crystal, symmetry, system, functional, remark, result, experimental value
Cu2SiS3, #44, -, r2SCAN, -, "minimum optical phonon frequency ω_min at the Γ point (imaginary modes negative) 73.40 cm⁻¹; lattice thermal conductivity at 300 K, averaged over x, y and z 6.660 W/(m·K); average lattice thermal conductivity of the isotopically pure crystal at 300 K 6.700 W/(m·K)", Cu2SiS3 (high-temperature modification): thermal conductivity 2.3 W/(m K) (sample with excess chalcogen)
spinel CdIn2O4, Fd-3m, +0.5% uniaxial strain along [001], MGGAC, -, theoretical VBM–CBM gap 1.9 eV, -
YTiRu2, #123, -, PBEsol, -, ΔHf -0.4 eV/atom, -
HfAuGa, #187, -, LDA, doubtful: the cell's symmetry or starting geometry may have kept it from a lower structure, mean density of states in a window of roughly ±0.4 eV centred on EF 0.459 states/eV per atom, -
ordered In0.875Al0.125P, #216, fixed In7AlAs8 cell, HSE06, -, theoretical VBM–CBM gap 1.1 eV, -
ordered Sn0.5Ge0.25Si0.25O2, #35, -, PBEsol, -, hole conductivity effective mass (directional harmonic mean) 1.480 m₀; Hill shear modulus 116.7 GPa; E_Hill 296.9 GPa; Poisson's ratio (Hill) 0.272; longitudinal sound speed in the polycrystalline material 7.724 km/s, -
Co2AlGe2, #164, -1% isotropic strain within the (0001) plane, PET-OMat-S (machine-learned potential), without LO-TO splitting, highest phonon wavenumber at q = 0 (without LO–TO splitting) 355 cm⁻¹, -
ordered Ba0.75Ca0.25Se, #221, -, PBEsol, -, longitudinal sound speed in the polycrystalline material 3.937 km/s; polycrystalline transverse sound velocity 2.244 km/s; Debye temperature (elastic) 231.2 K, -
SrRhNiGa2, #119, -, PET-OMat-S (machine-learned potential), -, C44 41.74 GPa; Poisson's ratio (Hill) 0.296; longitudinal sound speed in the polycrystalline material 4.082 km/s; polycrystalline transverse sound velocity 2.196 km/s; Debye temperature (elastic) 273.2 K, -
LaYO2Se, #107, -, PBEsol, -, mean atomic volume 19 Å³/atom, -
ordered Mg0.8Zn0.2S0.4Te0.6, #44, -, r2SCAN, -, ΔHf -1.1 eV/atom, -
HfNb2N, #129, -, HSE12s, -, mean atomic volume 15 Å³/atom, -